DFT results

Within CCSD(T)//ωB97X-D3(BJ), the gas-phase dissociative ionization e⁻ + NEt3 → NEt2⁺ (rearranged) + C2H5 + 2 e⁻ (parent molecule: triethylamine) is found to have a thermodynamic threshold energy at 0 K of 8.30 eV.

Within ωB97M-V//ωB97X-D3(BJ), dissociative electron ionisation of an isolated MnI(CO)4 molecule into Mn(CO)4⁺, atomic iodine and 2 outgoing electrons (remark: not checked against measurements; far from the other functionals; a ground state's spin is unsure) is found to have a thermodynamic threshold energy at 0 K of 9.33 eV.

the gas-phase ion-pair formation e⁻ + AlMe(NH2)2 → AlMe(NH2)⁺ + NH2⁻ + e⁻ was studied in B2GP-PLYP-D3(BJ)//ωB97X-D3(BJ) (remark: not checked against measurements), where its thermodynamic threshold energy at 0 K equals 10.29 eV.

the gas-phase DEA reaction RhH(PF3)3 + e⁻ → Rh(PF3)3⁻ + H was studied in r²SCAN-D4//ωB97X-D3(BJ) (remark: not checked against measurements), where its thermodynamic threshold energy at 0 K equals -0.09 eV.